[r2SCAN] Sc5Al in P-62m, no. 189: formation energy = -0.12 eV per atom
[MACE-MPA-0 (machine-learned potential)] La3Al15Zr5O37 in Cc: formation energy = -3.19 eV per atom
[vdW-DF2] ordered Hf0.5Ti0.5NbO4 in P2/m, no. 10 (remark: doubtful: it includes the strain energy of another functional's geometry): formation energy = -3.25 eV per atom
[r2SCAN] Nb5Ge in P-62m, no. 189: formation energy = 0.07 eV per atom